Simulation summary

hybrid DFT (HSE06) gives CuScOTe in P4/nmm an electronic permittivity of 9.15, a refractive index of 3.02, a birefringence of 0.179, a reflectance below the gap of 0.253 and an electronic polarisability of 11.7 Å³ per formula unit.